tetragonal scandium aluminum nitride (Sc2AlN3) [I4/mmm, #139], neutral aluminum on the scandium site, relative to the pure elements, supercell of 30 atoms by PBE → defect formation enthalpy ΔHf 1.62 eV
monoclinic SnSSe [P2/m, #10], 2D sheet, 1 ML by HSE06@PBE → calculated minimum vertical band gap 1.634 eV
triclinic HgZn3S2Te2 [P1, #1] by HSEsol → calculated band gap 0.50 eV
NbW3Se8 [Pmm2], neutral Se vacancy (site 4 of 4), 24-atom cell by r²SCAN+rVV10 → average outward displacement of the defect's nearest neighbors -0.188 angstrom, displacement d_max of the most displaced host atom 0.256 angstrom
orthorhombic barium strontium fluoride (BaSrF4) [Pmn2_1, #31] by PBE → average volume per atom 17.2 A^3/atom
tetragonal potassium lanthanum ruthenium oxide (KLaRuO4) [I4mm, #107], nitrogen incorporated on the oxygen sublattice (next to 1 Ru), 25% N-doped, under +3% (001) epitaxial strain by r2SCAN → N(E) within ~0.4 eV of EF 0.792 states/eV per atom
CuAu-type NaBi(110) surface, 9.6 Å thick by r2SCAN → electron work function 3.01 eV
hexagonal rubidium chromium chloride (Rb3Cr2Cl9) [P6_3/mmc, #194], selenium incorporated on the chlorine sublattice (4-fold site), site fraction 1/18 by r2SCAN → a-axis length 7.061 angstrom, c lattice constant 17.83 angstrom, mean dopant-site bond length (CN = 2) 2.453 angstrom, change in average atomic volume 1.044 %
monoclinic GeSi5N8 [Pm, #6], sulfur incorporated on the nitrogen sublattice (site 3 of 8), site fraction 1/16 by LDA → total magnetization of the cell 1 μB, max. atomic spin moment ms 0.339 μB
MgZnO2 [P-6m2], Cl substituting for O (next to 3 Mg and 2 Zn), 1 in 16 by PBEsol → a-axis length 3.536 angstrom, c lattice constant 4.361 angstrom, mean dopant-site bond length (CN = 5) 2.341 angstrom, change in average atomic volume 5.484 %
monoclinic Co2Al5 intermetallic [C2/m, #12] by optB88-vdW → N(E) within ~0.2 eV of EF 0.377 states/eV per atom
tetragonal tungsten tantalum oxide (WTaO4) [P-42_1m, #113], (100)-oriented surface, 5.0 Å thick by PBE → E_surf 1.33 J/m^2